Calculated properties

DFT-r2SCAN gives the Σ9 (111)/(-1-15)[1-10] asymmetric tilt grain boundary in diamond-cubic Ge (remark: not checked against measurements) a Griffith work of fracture to the crystal's plain, relaxed surfaces of 2.03 J/m^2 and a perfect-crystal cleavage energy for the planes of the boundary of 2.63 J/m^2.
r2SCAN on r2SCAN+rVV10 geometries predicts that an N atom (bonded to 2 C and Zr; one of 3 alike) of intact adsorbed Zr(NMe2)4 on Ru(0001) with 1 ML of H in fcc sites (coverage 0.99 per nm²) (remark: partly dissociated, with a bond stretched by over 18%; a bond of the surface opens) has a ground-state Bader charge of N of -1.27 e and a highest minus lowest initial-state N 1s core-level shift (CLS) among like atoms of 0.35 eV.
RPBE on r2SCAN geometries predicts that Si on Nb's site in Nb2N in P-31m (remark: not checked against measurements) has a solution energy of Si relative to bulk Si and bulk Nb of 2.53 eV.
DFT-r2SCAN gives Zn at a substitutional site paired with B at a substitutional site in silicon (charge -1, C3v symmetry, local vibrational mode: the only one, 2-fold degenerate) a harmonic frequency of 684 1/cm, a harmonic vibrational frequency (64-site supercell, single k-point) of 672 1/cm and a harmonic LVM frequency for ¹⁰B instead of ¹¹B at the defect B site of 711 1/cm.
DFT-r2SCAN gives a Zn atom (bonded to 4 O at 1.97 to 2.02 Å) in amorphous In-Ga-Zn oxide (In:Ga:Zn = 5:1:3) (defect-free, quenched sample 3) (remark: such values missed their lab check; a learned potential made the glass; the sign means little, as η is near 1) a ⁶⁷Zn quadrupole coupling C_Q (eQV_zz/h) of -12.3 MHz and an electric field gradient asymmetry parameter of 0.93.
DFT-HSE06 predicts that an Al atom (bonded to 1 O at 1.72 Å and 3 N at 1.81 to 1.94 Å; 0.8 Å into the amorphous Si3N4 from the interface) in a stack of amorphous Al2O3 on amorphous Si3N4 (remark: one small model of the interface) has an IAO partial charge on Al in the ground state of 1.21 e.
DFT-r2SCAN predicts that a Ga atom (bonded to 4 O; 3.26 Å from the defect) at an O vacancy (charge +2; the missing O was bonded to 1 In and 3 Zn; nearest metals Zn at 1.9 Å, Zn at 2.1 Å, In at 2.6 Å, Zn at 2.9 Å and Ga at 3.3 Å) in amorphous InGaZnO4 generated with a cooling rate of 270 K/ps (remark: not checked against measurements; a learned potential made the glass; includes a lasting rearrangement of the glass; without the cell's charged background, about 0.2 eV higher per unit of positive charge; with the core hole its sign may differ) has an initial-state gallium 1s core-electron binding energy minus its mean value in the film without defects of 0.03 eV and an initial-state Ga 1s core-level shift (CLS) from the same atom's binding energy in the pristine structure of -0.35 eV.
r2SCAN+rVV10 gives the etch step (*Ge)2GeF2 + HF(g) + H2O(g) → (*Ge)GeF3 + *GeH + H2O(g) (HF breaking the Ge-Ge back bond, with H2O as the proton's relay; once the site has reacted with 1 HF) on Si0.5Ge0.5(100)-(2×1), with one H on each dimer atom (1.22 nm² cell) (remark: one random arrangement of the alloy) an ω_imag at the TS, lower bound on its absolute value of 254 1/cm.
r2SCAN+rVV10 gives an orthorhombic (Pca2_1) HfO2(001) ferroelectric capacitor with Hf(0001) electrodes at zero bias (8 cation planes thick, hcp Hf strained to fit the film, abrupt single-domain model, polarization counted from cubic fluorite, at the interface that the polarization points away from) (remark: not checked against measurements; the electrode is strained by up to 5.6%) an areal density of contacts between oxygen in the film and hafnium in the electrode of 22.9 per nm², a smallest interatomic separation between film-side O and electrode-side Hf of 2.15 angstrom, an average O(film)–Hf(electrode) bond length of 2.25 angstrom, an areal number density of hafnium–hafnium contacts between film and electrode of 28.0 per nm², a minimum separation between Hf atoms of the film and Hf atoms of the electrode of 3.10 angstrom and a mean Hf–Hf contact length across the film/electrode interface of 3.56 angstrom.
r2SCAN + spin-orbit coupling gives NbRuP in Pnma (r2SCAN structure, axes b < a < c) an areal ballistic conductance for transport normal to the (001) plane of 0.130 ×10¹⁵ S/m², an areal ballistic conductance for transport normal to the (100) plane of 0.187 ×10¹⁵ S/m², an areal ballistic conductance for transport normal to the (010) plane of 0.203 ×10¹⁵ S/m², an areal ballistic conductance for transport normal to the (110) plane of 0.207 ×10¹⁵ S/m², an areal ballistic conductance for transport normal to the (101) plane of 0.169 ×10¹⁵ S/m² and an areal ballistic conductance for transport normal to the (011) plane of 0.195 ×10¹⁵ S/m².
PBEsol ΔSCF on r2SCAN+rVV10 geometries gives an O atom (bonded to C; O-C 1.14 Å; one of 3 alike) of intact adsorbed Mo(CO)6 on Mo(110) slab with a p(2×1) array of O adatoms in threefold-coordinated hollows (½ monolayer) (coverage 0.89 per nm²) (remark: not checked against measurements; at best metastable, as a reacted form is lower) an O 1s XPS chemical shift (work function of the adsorbate-free surface added) from O bound to C in gas-phase molybdenum hexacarbonyl of -1.86 eV.
scalar-relativistic Hartree-Fock predicts that the Al–Re pair (neutral atoms, isolated) (lowest electronic state found, relative to the separate atoms) (remark: not checked against measurements; lacks spin-orbit coupling, which matters here) has an interaction energy at a separation of 0.9 Å of 184.5 eV, an interaction energy at a separation of 1 Å of 119.4 eV, an interaction energy at a separation of 1.1 Å of 77.63 eV, an interaction energy at a separation of 1.2 Å of 51.27 eV, an interaction energy at a separation of 1.3 Å of 34.34 eV and an interaction energy at a separation of 1.4 Å of 22.90 eV.